| formula | case | method | remark | result |
|---|---|---|---|---|
| bare TiN(100) | reaction [CHO2]* + Mo(CO)6 → [CHO2]Mo(CO)5* + CO at a full inhibitor layer of HCOOH (bound by HCOOH → CHO2* + ½ H2; 5.6 per nm²), less one molecule per cell,, 1.78 nm² cell, gas at 10 Pa | transition-state theory on optB88-vdW//r²SCAN+rVV10 | not checked against measurements; from a constrained structure, not a true saddle; its electronic state is in doubt; with estimated vibrations | log10 of the site-normalized net reaction rate in s⁻¹ at 150 °C, with competing channels neglected -9.5; log10 of the site-normalized net reaction rate in s⁻¹ at 250 °C, with competing channels neglected -8.1; log10 of the site-normalized net reaction rate in s⁻¹ at 350 °C, with competing channels neglected -7.1 |
| a-Al$_{2}$O$_{3}$ slab with 7.2 surface OH per nm² | reaction [C6H6N]* + ZnEt2 → Et* + [C6H6N]ZnEt (ZnEt2 = diethylzinc) at a full inhibitor layer of aniline (bound by aniline + OH* → C6H6N* + H2O; 4.5 per nm²), 1.11 nm² cell, gas at 10 Pa | transition-state theory on optB88-vdW//r²SCAN+rVV10 | not checked against measurements; a higher saddle may lie on the way; one patch of a glass that a learned potential made; the slab has a lower form; with estimated vibrations | log10 of the site-normalized net reaction rate in s⁻¹ at 150 °C, with competing channels neglected -27.2; log10 of the site-normalized net reaction rate in s⁻¹ at 250 °C, with competing channels neglected -22.2; log10 of the site-normalized net reaction rate in s⁻¹ at 350 °C, with competing channels neglected -18.9 |
| amorphous HfO2 with 6.7 F per nm² | reaction Ru(tmm)(CO)3 → Ru(tmm)(CO)2* + CO (Ru(tmm)(CO)3 = tricarbonyl(trimethylenemethane)ruthenium) at a full inhibitor layer of butanethiol (bound by BuSH + F* → C4H9S* + HF; 4.2 per nm²), less one molecule per cell,, 1.19 nm² cell, gas at 10 Pa | transition-state theory on HSE06-D3(BJ)//r²SCAN+rVV10 | not checked against measurements; one patch of a glass that a learned potential made; the slab has a lower form; with estimated vibrations | log10 of the site-normalized net reaction rate in s⁻¹ at 150 °C, with competing channels neglected -15.1; log10 of the site-normalized net reaction rate in s⁻¹ at 250 °C, with competing channels neglected -12.4; log10 of the site-normalized net reaction rate in s⁻¹ at 350 °C, with competing channels neglected -10.5 |
| bare Cu(111) | reaction Mo(PhEt)2 → Mo(PhEt)* + PhEt* (Mo(PhEt)2 = bis(ethylbenzene)molybdenum), 1.48 nm² cell, gas at 10 Pa | transition-state theory on r²SCAN+rVV10 | this method missed its lab check on sticking probabilities; a by-product's leaving isn't counted; a structure isn't fully relaxed; crowded by its periodic images; the adsorbed molecule is an ion; the path was followed in a higher electronic state; the product can fall back, so it assumes a further step that takes 1 s; the saddle covers only part of the step | log10 of the site-normalized net reaction rate in s⁻¹ at 150 °C, with competing channels neglected -3.6; log10 of the site-normalized net reaction rate in s⁻¹ at 250 °C, with competing channels neglected -0.5; log10 of the site-normalized net reaction rate in s⁻¹ at 350 °C, with competing channels neglected -0.2; log10 of the site-normalized net reaction rate in s⁻¹ at 450 °C, with competing channels neglected -1.7 |
| a-SiO$_{2}$ slab with 4.1 surface OH per nm² | reaction O-[C3H9Si]* + Co(iPr-amd)2 → O-Co(iPr-amd)* + [C3H9Si]iPr-amd (Co(iPr-amd)2 = bis(N,N'-diisopropylacetamidinato)cobalt) at a full inhibitor layer of (dimethylamino)trimethylsilane (bound by SiMe3(NMe2) + H* → SiC3H9* + C2H7N; 2.8 per nm²), less one molecule per cell,, 1.45 nm² cell, gas at 10 Pa | transition-state theory on ωB97M-V//r²SCAN+rVV10 | not checked against measurements; a higher saddle may lie on the way; an unconfirmed saddle; one patch of a glass that a learned potential made; the separated products may be too high; the slab has a lower form; with estimated vibrations | log10 of the site-normalized net reaction rate in s⁻¹ at 150 °C, with competing channels neglected -30.7; log10 of the site-normalized net reaction rate in s⁻¹ at 250 °C, with competing channels neglected -25.8; log10 of the site-normalized net reaction rate in s⁻¹ at 350 °C, with competing channels neglected -22.5 |
| Si$_{0.5}$Ge$_{0.5}$(100)-(2×1):H (1 H per dimer atom) | reaction Si-H* + Si3H8 → Si-SiH(SiH3)2* + H2, 1.22 nm² cell, gas at 10 Pa | transition-state theory on optB88-vdW//r²SCAN+rVV10 | r2SCAN+rVV10 missed its lab check on sticking probabilities; one random arrangement of the alloy; with estimated vibrations | log10 of the site-normalized net reaction rate in s⁻¹ at 150 °C, with competing channels neglected -16.7; log10 of the site-normalized net reaction rate in s⁻¹ at 250 °C, with competing channels neglected -13.5; log10 of the site-normalized net reaction rate in s⁻¹ at 350 °C, with competing channels neglected -11.3; log10 of the site-normalized net reaction rate in s⁻¹ at 450 °C, with competing channels neglected -9.7 |
| clean (0001) facet of Ru | reaction [C6H5N]H* + NiCp2 → [C6H5N]Ni(C5H5)* + CpH (NiCp2 = bis(cyclopentadienyl)nickel) at a full inhibitor layer of aniline (bound by aniline → C6H6N* + ½ H2; 1.9 per nm²), less one molecule per cell,, 1.57 nm² cell, gas at 10 Pa | transition-state theory on r²SCAN+rVV10 | not checked against measurements; a higher saddle may lie on the way; a spectator ligand has slipped on or left its metal; with estimated vibrations | log10 of the site-normalized net reaction rate in s⁻¹ at 150 °C, with competing channels neglected -17.2; log10 of the site-normalized net reaction rate in s⁻¹ at 250 °C, with competing channels neglected -11.4; log10 of the site-normalized net reaction rate in s⁻¹ at 350 °C, with competing channels neglected -7.5 |
| bare NiSi(010), in the setting Pnma, whose b is the shortest axis | reaction C4H9S* → C4H8 + SH* at a full inhibitor layer of butanethiol (bound by BuSH → C4H9S* + H*; 4.4 per nm²), 1.13 nm² cell | transition-state theory on rev-vdW-DF2//r²SCAN+rVV10 | r2SCAN+rVV10 missed its lab check on layers' densities and losses; the loss may only thin the layer; the slab has a lower form; with estimated vibrations | log10 of the site-normalized net reaction rate in s⁻¹ at 150 °C, with competing channels neglected -2.2; log10 of the site-normalized net reaction rate in s⁻¹ at 250 °C, with competing channels neglected 0.8; log10 of the site-normalized net reaction rate in s⁻¹ at 350 °C, with competing channels neglected 2.8; log10 of the site-normalized net reaction rate in s⁻¹ at 450 °C, with competing channels neglected 4.3 |
| amorphous Si3N4 with 4.3 NH2 and 4.3 NH per nm², carrying the product of N-H* + Ru(EtCp)(NC4H4) → N-Ru(EtCp)* + pyrrole | reaction Ru(EtCp)* + H2 → RuH(EtCp)* + H* (with that H on an atom that held the fragment), 1.16 nm² cell, gas at 10 Pa | transition-state theory on HSE06-D3(BJ)//r²SCAN+rVV10 | not checked against measurements; a higher saddle may lie on the way; a lower path may exist; its edge-sharing tetrahedra may be unusually reactive; one patch of a glass that a learned potential made; the precursor's own reaction is doubtful; the product can fall back, so it assumes a further step that takes 1 s; the slab has a lower form | log10 of the site-normalized net reaction rate in s⁻¹ at 150 °C, with competing channels neglected -8.6; log10 of the site-normalized net reaction rate in s⁻¹ at 250 °C, with competing channels neglected -9.0; log10 of the site-normalized net reaction rate in s⁻¹ at 350 °C, with competing channels neglected -9.3; log10 of the site-normalized net reaction rate in s⁻¹ at 450 °C, with competing channels neglected -9.6 |
| clean (110) facet of Mo | reaction MoCl5 → MoCl4* + Cl* at a full inhibitor layer of FC6H4NH2 (bound by FC6H4NH2 → C6H5NF* + ½ H2; 2.6 per nm²), 1.54 nm² cell, gas at 10 Pa | transition-state theory on r²SCAN+rVV10 | not checked against measurements; from a constrained structure, not a true saddle; other bonds change too; the adsorbed precursor is ionized, so this holds only at about one per cell; the inhibitors move aside, over an unknown barrier; with estimated vibrations | log10 of the site-normalized net reaction rate in s⁻¹ at 250 °C, with competing channels neglected 4.1; log10 of the site-normalized net reaction rate in s⁻¹ at 400 °C, with competing channels neglected 4.1; log10 of the site-normalized net reaction rate in s⁻¹ at 550 °C, with competing channels neglected 3.7 |
| clean (110) facet of W | reaction SiH(NMe2)3 → Si(NMe2)3* + H* (SiH(NMe2)3 = tris(dimethylamino)silane) at a full inhibitor layer of butanethiol (bound by BuSH → C4H9S* + ½ H2; 6.1 per nm²), 1.48 nm² cell, gas at 10 Pa | transition-state theory on rev-vdW-DF2//r²SCAN+rVV10 | not checked against measurements; from a constrained structure, not a true saddle; the final products' energy is unknown; the inhibitors move aside, over an unknown barrier; with estimated vibrations | log10 of the site-normalized net reaction rate in s⁻¹ at 150 °C, with competing channels neglected -96.2; log10 of the site-normalized net reaction rate in s⁻¹ at 250 °C, with competing channels neglected -78.6; log10 of the site-normalized net reaction rate in s⁻¹ at 350 °C, with competing channels neglected -66.6 |
| Si(100)-(2×1) with one Si–NH$_{2}$ and one Si–H per dimer and all Si–NH$_{2}$ sites along the same edge of the row | reaction Si-H* + MoOCl4 → Si-MoOCl3* + HCl, 1.18 nm² cell, gas at 10 Pa | transition-state theory on r²SCAN+rVV10 | this method missed its lab check on sticking probabilities; an electron probably moves on adsorption; with estimated vibrations | log10 of the site-normalized net reaction rate in s⁻¹ at 150 °C, with competing channels neglected 0.1; log10 of the site-normalized net reaction rate in s⁻¹ at 250 °C, with competing channels neglected 2.2; log10 of the site-normalized net reaction rate in s⁻¹ at 350 °C, with competing channels neglected 2.1; log10 of the site-normalized net reaction rate in s⁻¹ at 450 °C, with competing channels neglected 1.6 |
| a-TiO$_{2}$ slab with 4.1 surface OH per nm² | reaction O-H* + Ru(EtCp)(dmpd) → O-Ru(dmpd)* + EtCpH (Ru(EtCp)(dmpd) = (2,4-dimethylpentadienyl)(ethylcyclopentadienyl)ruthenium), 1.46 nm² cell, gas at 10 Pa | transition-state theory on HSE06-D3(BJ)//r²SCAN+rVV10 | r2SCAN+rVV10 missed its lab check on sticking probabilities; one patch of a glass that a learned potential made | log10 of the site-normalized net reaction rate in s⁻¹ at 150 °C, with competing channels neglected -13.8; log10 of the site-normalized net reaction rate in s⁻¹ at 250 °C, with competing channels neglected -7.8; log10 of the site-normalized net reaction rate in s⁻¹ at 350 °C, with competing channels neglected -5.0; log10 of the site-normalized net reaction rate in s⁻¹ at 450 °C, with competing channels neglected -4.0 |